Simulation summary

a regular O atom near the interface of amorphous HfO2 on amorphous InGa3Zn2O8 (0.9 Å into the amorphous HfO2 from interface 2, total charge +1, reaction: O-H → H on another O, sought towards the channel's middle) was studied in HISS (remark: one path at one site in one model; the reactants have a lower arrangement; not checked against measurements), where its Ea,fwd equals 0.62 eV and its energy change of the reaction (products minus reactants) equals -0.17 eV.

Within r2SCAN, polar orthorhombic (Pca21) HfO2 with La on 6.25% of the cation sites, Al on 6.25% of the cation sites and compensating vacancies on 3.12% of the O sites (stress-free, one quasi-random Hf28La2Al2O62 cell, uniform polarization reversal with the polar and spacer layers swapping roles) (remark: the same calculation in r2SCAN+rVV10 missed its lab check; the polar phase is strongly distorted; includes an atom's hop to another site; real films switch at far lower fields) is found to have an intrinsic coercive field from max. dE/dP along the path, forward switching of 8.9 MV/cm and an intrinsic coercive field from max. dE/dP along the path, backward switching of 6.7 MV/cm.